{"compound": "TiWMoSi6", "space_group": "Fmm2", "method": "rev-vdW-DF2", "enthalpy of formation [eV per atom]": -0.4}
{"compound": "hexagonal Fe7Ru", "space_group": "P-6m2", "method": "DFT (r2SCAN)", "remark": "doubtful: a missing or small moment may come from starting with too little spin, or none", "enthalpy of formation [eV per atom]": 0.6}
{"compound": "tetragonal CuCo7", "space_group": "P4/mmm", "method": "SevenNet-l3i5 (machine-learned potential)", "enthalpy of formation [eV per atom]": 0.0}
{"compound": "rhombohedral GaScO3", "space_group": "R-3", "method": "DFT (PBEsol)", "enthalpy of formation [eV per atom]": -2.8}
{"compound": "MgZn2O3", "space_group": "Cm", "method": "DFT (PBEsol)", "remark": "doubtful: it includes the strain energy of another functional's geometry", "enthalpy of formation [eV per atom]": -1.9}
{"compound": "GeZnO2", "space_group": "P4/nmm", "method": "MACE-MPA-0 (machine-learned potential)", "remark": "doubtful: it includes the strain energy of another functional's geometry", "enthalpy of formation [eV per atom]": -1.2}
{"compound": "Ni7Zn5C3", "space_group": "Pmma", "method": "DFT (PBE)", "enthalpy of formation [eV per atom]": 0.1}
{"compound": "orthorhombic GaAl11", "space_group": "Amm2", "method": "PET-MAD-S 1.6 (machine-learned potential)", "enthalpy of formation [eV per atom]": 0.0}
{"compound": "rhombohedral Rb2CdSe2O6", "space_group": "R-3m", "method": "DFT (PBEsol)", "remark": "doubtful: it includes the strain energy of another functional's geometry", "enthalpy of formation [eV per atom]": -1.3}
{"compound": "orthorhombic FeCoB", "space_group": "Fmmm", "method": "DFT (PBE)", "enthalpy of formation [eV per atom]": -0.3}
{"compound": "rhombohedral Hg2BiCl", "space_group": "R3m", "method": "r2SCAN+D4", "remark": "doubtful: it includes the strain energy of another functional's geometry", "enthalpy of formation [eV per atom]": -0.1}
{"compound": "tetragonal Ca3Zr3In2N2", "space_group": "P-4m2", "method": "DFT (PBEsol)", "enthalpy of formation [eV per atom]": -0.8}
{"compound": "trigonal MnCoPd", "space_group": "P3m1", "method": "DFT (PBEsol)", "enthalpy of formation [eV per atom]": 0.2}
{"compound": "CaCdPF", "space_group": "P4/nmm", "method": "DFT (r2SCAN)", "enthalpy of formation [eV per atom]": -1.9}
{"compound": "tetragonal Ni3MoF12", "space_group": "I4/mmm", "method": "PBE+U", "enthalpy of formation [eV per atom]": -2.3}
{"compound": "Sr2PbO4-type cadmium stannate", "method": "DFT-LDA", "remark": "doubtful: it includes the strain energy of another functional's geometry", "enthalpy of formation [eV per atom]": -1.6}
{"compound": "orthorhombic Ge2BiSb3Se8", "space_group": "C222", "method": "DFT (PBEsol)", "enthalpy of formation [eV per atom]": -0.2}
{"compound": "HfZrCN", "space_group": "R3m", "method": "DFT (PBEsol)", "enthalpy of formation [eV per atom]": -1.5}
{"compound": "tetragonal Ba2SbNbO6", "space_group": "P4/mmm", "method": "DFT (PBEsol)", "remark": "doubtful: it includes the strain energy of another functional's geometry", "enthalpy of formation [eV per atom]": -2.5}
{"compound": "fluorite-type Al2Cu", "space_group": "Fm-3m", "system": "started as Fm-3m", "method": "AM05", "enthalpy of formation [eV per atom]": -0.1, "lab value": "Al2Cu (θ, I4/mcm): formation enthalpy -40.2 kJ/mol"}
{"compound": "tetragonal Hf2Mo3N5", "space_group": "I4/mmm", "method": "SCAN", "remark": "doubtful: it includes the strain energy of another functional's geometry", "enthalpy of formation [eV per atom]": -0.9}
{"compound": "wurtzite cadmium selenide", "space_group": "P63mc", "method": "DFT-LDA", "enthalpy of formation [eV per atom]": -0.5, "lab value": "formation enthalpy -34.6 kcal/mol (wurtzite, 298 K)"}
{"compound": "cubic RbW2O6", "space_group": "Fm-3m", "method": "DFT (PBE)", "remark": "doubtful: it includes the strain energy of another functional's geometry", "enthalpy of formation [eV per atom]": -2.1}
{"compound": "trigonal TaNbN", "space_group": "P3m1", "method": "PET-OMat-S (machine-learned potential)", "enthalpy of formation [eV per atom]": -0.8}